DFT results

We ran PBEsol on the (100) surface plane of tetragonal Pb2 Pd1 in I4/mcm, no. 140 (10.3 Å film) and found that its work function is 3.97 eV.